Computed values

HSE06 on r2SCAN geometries run on InN (P63mc), threading edge (a-type) dislocation, Burgers vector 1/3⟨11-20⟩, line along [0001], glide plane (1-100), core structure: 4 ring, dipole array with cores 20 Å apart (remark: this method missed its lab check; the cell has little or no gap, so it may not be converged) finished: topmost filled level measured from the top of the bulk valence band, at a bulk gap of 0.68 eV = 0.37 eV, lowest empty electronic level referenced to the bulk E_v (E_g,bulk = 0.68 eV) = 0.53 eV